Computed values

Cl-terminated Si(100)-(2×1) (one Cl per dimer atom), one impact of a neutral 5 eV H atom, incident along the normal, on a line that passes 1.91 Å from Si 1.2 Å below the top and 0.14 Å from Si 2.5 Å below the top, slab at 0 K, depths below the host's highest atom, negative above it by r2SCAN molecular dynamics (remark: one trajectory, not a mean) => projectile kinetic energy at 12.4 fs 5.40 eV, projectile kinetic energy at 14.3 fs 5.19 eV, projectile kinetic energy at 16.7 fs 0.06 eV, projectile kinetic energy at 20.1 fs 4.75 eV, projectile kinetic energy at 26.5 fs 4.14 eV, projectile kinetic energy at 33.4 fs 3.86 eV
adsorbate-free W(100), one impact of a neutral 15 eV He atom, normal impact, in-plane distance from the aim point 0.90 Å for outermost-layer W and 1.31 Å for W at depth 1.5 Å, sample at 0 K, depths referenced to the topmost host atom, negative outward by r2SCAN molecular dynamics (remark: one trajectory, not a mean) => projectile kinetic energy at 0.5 fs 14.96 eV, projectile kinetic energy at 2.9 fs 14.86 eV, projectile kinetic energy at 5.3 fs 14.62 eV, projectile kinetic energy at 7.8 fs 13.64 eV, projectile kinetic energy at 10.6 fs 6.81 eV, projectile kinetic energy at 11.2 fs 6.06 eV
bare Mo(110), one impact of a neutral 25 eV Cl atom, incident along the normal, on a line that passes 0.87 Å from Mo at the top and 0.84 Å from Mo 2.1 Å below the top, slab at 0 K, depths below the host's highest atom, negative above it by r2SCAN molecular dynamics (remark: one trajectory, not a mean) => projectile kinetic energy at 32.2 fs 9.19 eV, projectile kinetic energy at 42.2 fs 7.94 eV, projectile kinetic energy at 51 fs 10.18 eV, projectile kinetic energy at 59.6 fs 9.61 eV, projectile kinetic energy at 68.5 fs 8.83 eV
uncovered (1̄11) face of HfO₂ in the monoclinic phase, one impact of a neutral 50 eV Ne atom, incident along the normal, aimed at a point 0.1 Å from the highest Hf atom, on a line that passes 1.69 Å from O at the top and 0.10 Å from Hf 0.9 Å below the top, slab at 0 K, depths below the host's highest atom, negative above it by r2SCAN molecular dynamics (remark: the pseudopotentials make the closest collision's repulsion too high; one trajectory, not a mean) => projectile kinetic energy at 19 fs 30.03 eV, projectile kinetic energy at 22.8 fs 32.20 eV, projectile kinetic energy at 26.5 fs 32.33 eV, projectile kinetic energy at 30.2 fs 32.32 eV
(0001) face of graphite, one impact of a neutral 5 eV Ar atom, target at 0 K, bombarded at 45° to the normal, line of incidence 1.42 and 0.43 Å from two C atoms in the top surface plane, depth zero at the highest host atom, negative on the vacuum side by r2SCAN molecular dynamics (remark: the total energy wasn't well conserved; one trajectory, not a mean) => projectile kinetic energy at 1.3 fs 5.03 eV, projectile kinetic energy at 15.6 fs 4.86 eV, projectile kinetic energy at 28.6 fs 4.12 eV, projectile kinetic energy at 44.2 fs 2.69 eV, projectile kinetic energy at 62.4 fs 2.26 eV, projectile kinetic energy at 80.6 fs 2.47 eV
adsorbate-free Pt(111), one impact of a neutral 6.8 eV Xe atom, target at 0 K, bombarded at 45° to the normal, line of incidence 0.97 and 1.34 Å from two Pt atoms in the top surface plane, depth zero at the highest host atom, negative on the vacuum side by r2SCAN molecular dynamics (remark: one trajectory, not a mean) => projectile kinetic energy at 129 fs 3.16 eV, projectile kinetic energy at 135 fs 2.86 eV, projectile kinetic energy at 193 fs 3.85 eV, projectile kinetic energy at 246.9 fs 3.99 eV, projectile kinetic energy at 273.8 fs 3.96 eV, projectile kinetic energy at 327.9 fs 3.89 eV
single-layer MoS₂ nanosheet, one impact of a neutral 5 eV H atom, normally incident, aimed 1.44 Å from one top-layer S atom and 1.89 Å from another, substrate temperature 0 K, depths relative to the highest substrate atom, negative above it by r2SCAN molecular dynamics (remark: one trajectory, not a mean) => projectile kinetic energy at 0.3 fs 5.05 eV, projectile kinetic energy at 2.3 fs 5.08 eV, projectile kinetic energy at 4.3 fs 5.15 eV, projectile kinetic energy at 6.3 fs 5.23 eV, projectile kinetic energy at 8.3 fs 4.71 eV, projectile kinetic energy at 10.5 fs 4.42 eV